Crystal & Space group & Case & Method & Result \\
\hline
PtNi2Si4 & R-3m & (11-20) surface, 5.5 Å film & DFT-r2SCAN & calculated band gap 0.0 eV \\
KNa$_2$BiBr$_6$ & R3, #146 & point defect $\mathrm{Li_{Na}}$ (site 2 of 2), on 1 of 6 sublattice sites & DFT-HSE06 & lattice constant a 7.588 Å; lattice constant c 20.45 Å; mean distance from the doped site to its 6 nearest neighbours 2.893 Å; change in volume per atom -2.081 % \\
InGa$_2$As$_3$(100) & C2, #5 & t$_{film}$ = 6.1 Å & SG4 & ionization potential 4.8 eV \\
ordered Ba$_{0.5}$Sr$_{0.5}$SnF$_6$ & R$\bar{3}$m, #166 & - & DFT-r2SCAN & calculated band gap 5.9 eV \\
CaMg$_5$P$_4$(11$\bar{2}$0) & P$\bar{3}$m1, #164 & t$_{film}$ = 4.2 Å & DFT-HSE06 & mean distance to the nearest neighbour 2.535 Å; distance between the film's outermost nuclei 2.197 Å; shortest distance between two atoms 2.482 Å \\
CaIrSn$_3$ & I4mm, #107 & point defect $\mathrm{Sn_{i}}^{0}$, 25 atoms per supercell & DFT-r2SCAN & largest shift of a host atom 0.707 Å \\
Ba$_2$HgO$_2$Br$_2$(010) & C2/m, #12 & t$_{film}$ = 4.2 Å & DFT-r2SCAN & surface energy 0.4 J/m² \\
Ag3CuIn4Te8 & P-4 & Ge substituting for In (site 2 of 3), 1 in 8 & DFT-PBEsol & substitution energy 1.1 eV \\